DFT results

Task: estimate the DFT (r2SCAN) result for In2SSn [Pmn2_1].
Answer: crystal density 5.081 g/cm³, mean nearest-neighbour distance 2.668 angstrom, lattice parameter a 4.649 angstrom, unit-cell parameter b 8.866 angstrom, unit-cell edge length c 6.033 angstrom and average S-site bond length (4 nearest neighbors) 2.684 angstrom

Q: What does DFT (r2SCAN) give for BiPTi2 [P6_3/mmc]?
A: The crystal density is 7.411 g/cm³, the mean nearest-neighbour distance is 2.565 angstrom, the lattice parameter a is 3.677 angstrom, the unit-cell edge length c is 12.85 angstrom and the average Bi-site bond length (6 nearest neighbors) is 2.908 angstrom.

Q: What does r²SCAN+rVV10 give for NbHfSTe3 [P3m1]?
A: The crystal density is 7.113 g/cm³, the mean nearest-neighbour distance is 2.736 angstrom, the lattice parameter a is 3.743 angstrom, the unit-cell edge length c is 13.21 angstrom and the average Hf-site bond length (6 nearest neighbors) is 2.843 angstrom.

Task: estimate the DFT (r2SCAN) result for Ag3Pt4 [R3].
Answer: crystal density 16.32 g/cm³, mean nearest-neighbour distance 2.743 angstrom, lattice parameter a 7.484 angstrom, unit-cell edge length c 6.946 angstrom and average Ag-site bond length (12 nearest neighbors) 2.842 angstrom

Task: estimate the DFT (PBEsol) result for Ge2Os2Sc [I4/mmm].
Answer: crystal density 11.29 g/cm³, mean nearest-neighbour distance 2.557 angstrom, lattice parameter a 4.151 angstrom, unit-cell edge length c 9.748 angstrom and average Sc-site bond length (16 nearest neighbors) 3.185 angstrom

Task: estimate the DFT (PBEsol) result for Ce4GeIn2Pt3 [Amm2].
Answer: crystal density 10.69 g/cm³, mean nearest-neighbour distance 2.843 angstrom, lattice parameter a 3.809 angstrom, unit-cell parameter b 10.93 angstrom, unit-cell edge length c 10.80 angstrom and average Ge-site bond length (9 nearest neighbors) 2.989 angstrom

Task: estimate the DFT (PBEsol) result for B2Rh3 [Imma].
Answer: crystal density 9.779 g/cm³, mean nearest-neighbour distance 2.080 angstrom, lattice parameter a 2.806 angstrom, unit-cell parameter b 5.612 angstrom, unit-cell edge length c 14.25 angstrom and Rh-site bond distance averaged over the first neighbor shell 2.150 angstrom

Task: estimate the DFT (r2SCAN) result for Cu2PtSc [P4/mmm].
Answer: crystal density 10.42 g/cm³, mean nearest-neighbour distance 2.711 angstrom, lattice parameter a 3.834 angstrom, unit-cell edge length c 3.982 angstrom and average Cu-site bond length (12 nearest neighbors) 2.746 angstrom

Q: What does DFT (PBEsol) give for Cs4Hg4Tl4BiSb3 [R3m] (remark: doubtful: the cell's symmetry or starting geometry may have kept it from a lower structure)?
A: The crystal density is 7.416 g/cm³, the mean nearest-neighbour distance is 3.251 angstrom, the lattice parameter a is 10.40 angstrom, the unit-cell edge length c is 19.54 angstrom and the Hg-site bond distance averaged over the first neighbor shell is 3.172 angstrom.

Task: estimate the DFT (r2SCAN) result for Al3Ga5N4Sb4 [R3m].
Answer: crystal density 5.649 g/cm³, mean nearest-neighbour distance 2.368 angstrom, lattice parameter a 3.173 angstrom, unit-cell edge length c 98.38 angstrom and average Sb-site bond length (4 nearest neighbors) 3.058 angstrom

Task: estimate the hybrid DFT (HSE06) result for Sr5SSe4 [Immm].
Answer: crystal density 4.325 g/cm³, mean nearest-neighbour distance 3.094 angstrom, lattice parameter a 4.399 angstrom, unit-cell parameter b 6.231 angstrom, unit-cell edge length c 22.02 angstrom and average Sr-site bond length (6 nearest neighbors) 3.114 angstrom

Q: What does DFT (r2SCAN) give for Hg2Pb2SeTe3 [Cm]?
A: The crystal density is 7.730 g/cm³, the mean nearest-neighbour distance is 2.880 angstrom, the lattice parameter a is 7.848 angstrom, the unit-cell parameter b is 4.531 angstrom, the unit-cell edge length c is 15.43 angstrom and the conventional-cell β is 90.01 °.